First-principles data

MoSSe (space group P3m1), I_Se (site 3 of 3), 1-in-12 replacement; HSE06+D3(BJ) (remark: doubtful: it includes the strain energy of another functional's geometry); ΔE_sub 1.88 eV
IrRh₃ (space group Pmmm); r²SCAN+SOC; electronic DOS in a window of about ±0.2 eV centered on the Fermi energy 1.179 states/eV per atom; mean Fermi velocity ⟨vF⟩ 4.304 10⁵ m/s
FeIr₇ (space group Fm3̄m), neutral V_Ir (site 1 of 3), supercell size: 32 atoms; DFT (PBEsol); average outward displacement of the defect's nearest neighbors -0.022 Å; maximum host-atom displacement 0.048 Å
Ga2Al4AsSb5 (space group C2), Ge substituting for Sb (site 2 of 5), 1 in 15; DFT-LDA (remark: doubtful: it includes the strain energy of another functional's geometry); ΔE_sub 0.82 eV